- In<sub>2</sub>O<sub>3</sub> (amorphous), 72 In atoms, pristine, quenched model 1: LAK on r2SCAN geometries (remark: such values missed their lab check, which had only other elements; a learned potential made the glass) ¹¹⁵In C_Q magnitude averaged over all sites 197 MHz, average absolute ¹¹⁵In NQCC (C_Q) across the 35 sites bonded to 5 O atoms 212 MHz, average absolute ¹¹⁵In NQCC (C_Q) across the 35 sites bonded to 6 O atoms 183 MHz
- amorphous In-Zn oxide (In:Zn = 1:3), defect-free: r2SCAN with semicore states (remark: such values missed their lab check, which had only other elements; a learned potential made the glass) average magnitude of the ¹¹⁵In quadrupole coupling constant C_Q (mean of 4 melt-quenched structures) 206 MHz, ¹¹⁵In ⟨abs(C_Q)⟩ (min over 4 quenched cells) 193 MHz, highest per-sample mean magnitude of the ¹¹⁵In nuclear quadrupole coupling constant C_Q across 4 quenched samples 220 MHz, scatter (1σ) of the mean size of the quadrupole coupling C_Q of ¹¹⁵In (over 4 quenched samples) 11 MHz
- amorphous InGaZnO<sub>4</sub> with a low mass density of 5.24 g cm⁻³, 24 In atoms, pristine, quenched model 1: r2SCAN meta-GGA (remark: such values missed their lab check, which had only other elements; a learned potential made the glass) ¹¹⁵In C_Q magnitude averaged over all sites 226 MHz, average absolute ¹¹⁵In NQCC (C_Q) across the 18 sites bonded to 5 O atoms 238 MHz, average absolute ¹¹⁵In NQCC (C_Q) across the 4 sites bonded to 6 O atoms 160 MHz
- amorphous In-Zn oxide (In:Zn = 1:2), 24 In atoms, defect-free, quenched sample 1: r2SCAN meta-GGA (remark: such values missed their lab check, which had only other elements; a learned potential made the glass) ¹¹⁵In C_Q magnitude averaged over all sites 205 MHz, average absolute ¹¹⁵In NQCC (C_Q) across the 13 sites bonded to 5 O atoms 210 MHz, average absolute ¹¹⁵In NQCC (C_Q) across the 11 sites bonded to 6 O atoms 198 MHz
- amorphous In-Ga-Zn-O (In:Ga:Zn = 1:3:2), 12 In atoms, pristine, quenched model 1: r2SCAN with semicore states (remark: such values missed their lab check, which had only other elements; a learned potential made the glass) ¹¹⁵In C_Q magnitude averaged over all sites 275 MHz, average absolute ¹¹⁵In NQCC (C_Q) across the 8 sites bonded to 5 O atoms 285 MHz, average absolute ¹¹⁵In NQCC (C_Q) across the 3 sites bonded to 6 O atoms 235 MHz
- amorphous In-Ga-Zn oxide (In:Ga:Zn = 10:1:1), 60 In atoms, defect-free, quenched sample 2: HSE06 on r2SCAN geometries (remark: such values missed their lab check, which had only other elements; a learned potential made the glass) ¹¹⁵In C_Q magnitude averaged over all sites 208 MHz, average absolute ¹¹⁵In NQCC (C_Q) across the 29 sites bonded to 5 O atoms 222 MHz, average absolute ¹¹⁵In NQCC (C_Q) across the 28 sites bonded to 6 O atoms 193 MHz
- amorphous In-Ga-Zn-O (In:Ga:Zn = 3:1:2), 36 In atoms, pristine, quenched model 6: HSE06 on r2SCAN geometries (remark: such values missed their lab check, which had only other elements; a learned potential made the glass) ¹¹⁵In C_Q magnitude averaged over all sites 220 MHz, average absolute ¹¹⁵In NQCC (C_Q) across the 17 sites bonded to 5 O atoms 234 MHz, average absolute ¹¹⁵In NQCC (C_Q) across the 18 sites bonded to 6 O atoms 212 MHz
- amorphous In-Ga-Zn-O (In:Ga:Zn = 1:1:2), 18 In atoms, pristine, quenched model 2: LAK on r2SCAN geometries (remark: such values missed their lab check, which had only other elements; a learned potential made the glass) ¹¹⁵In C_Q magnitude averaged over all sites 219 MHz, average absolute ¹¹⁵In NQCC (C_Q) across the 11 sites bonded to 5 O atoms 210 MHz, average absolute ¹¹⁵In NQCC (C_Q) across the 7 sites bonded to 6 O atoms 232 MHz
- amorphous In-Ga-Zn-O (In:Ga:Zn = 2:2:1), 28 In atoms, pristine, quenched model 8: LAK on r2SCAN geometries (remark: such values missed their lab check, which had only other elements; a learned potential made the glass) ¹¹⁵In C_Q magnitude averaged over all sites 200 MHz, average absolute ¹¹⁵In NQCC (C_Q) across the 10 sites bonded to 5 O atoms 197 MHz, average absolute ¹¹⁵In NQCC (C_Q) across the 17 sites bonded to 6 O atoms 193 MHz
- amorphous In-Ga-Zn oxide (In:Ga:Zn = 2:1:2), 28 In atoms, defect-free, quenched sample 4: r2SCAN meta-GGA (remark: such values missed their lab check, which had only other elements; a learned potential made the glass) ¹¹⁵In C_Q magnitude averaged over all sites 191 MHz, average absolute ¹¹⁵In NQCC (C_Q) across the 14 sites bonded to 5 O atoms 201 MHz, average absolute ¹¹⁵In NQCC (C_Q) across the 13 sites bonded to 6 O atoms 181 MHz
- amorphous In-Ga-Zn-O (In:Ga:Zn = 2:1:1), 36 In atoms, pristine, quenched model 1: LAK on r2SCAN geometries (remark: such values missed their lab check, which had only other elements; a learned potential made the glass) ¹¹⁵In C_Q magnitude averaged over all sites 198 MHz, average absolute ¹¹⁵In NQCC (C_Q) across the 24 sites bonded to 5 O atoms 204 MHz, average absolute ¹¹⁵In NQCC (C_Q) across the 11 sites bonded to 6 O atoms 186 MHz